Simulation summary

When the reaction Si-N + HBr → Si-Br + H-N of one molecule with one Si-N bond in silicon-rich amorphous SiN:H network in which H makes up 13% of the atoms (Si52N56H16 cell) (at one 1.75 Å bond picked as typical, with the attacked Si bonded to 1 H and 3 N, and the leaving N to 3 Si at angles of 108° and 133° to the bond) is calculated with transition-state theory on r²SCAN+rVV10 (remark: not checked against measurements; the glass is a bond-switching model; the highest of 2 saddles; no tunnelling or back reaction), the log₁₀(k0/s⁻¹) at 900 °C, with the zero-point term absorbed into the prefactor k0 is 13.4. When the reaction Si-O + NH3 → Si-NH2 + H-O of one molecule with one Si-O bond in Si30B8O72 model of borosilicate glass with four B for every 15 Si (at one 1.61 Å bond picked as typical, with the attacked Si bonded to 4 O, and the leaving O to 2 Si at an angle of 153° to the bond) is calculated with transition-state theory on r²SCAN+rVV10 (remark: not checked against measurements; the glass is a bond-switching model; other bonds change too; includes the molecule's move from another atom, where it may react more easily; no tunnelling or back reaction), the log₁₀(k0/s⁻¹) at 25 °C, with the zero-point term absorbed into the prefactor k0 is 15.5, the decadic logarithm of the rate coefficient in s⁻¹ for a molecule in the site neighbouring the bond at 400 °C is -3.1, the log₁₀(k0/s⁻¹) at 400 °C, with the zero-point term absorbed into the prefactor k0 is 14.1, the decadic logarithm of the rate coefficient in s⁻¹ for a molecule in the site neighbouring the bond at 900 °C is 3.8 and the log₁₀(k0/s⁻¹) at 900 °C, with the zero-point term absorbed into the prefactor k0 is 13.7.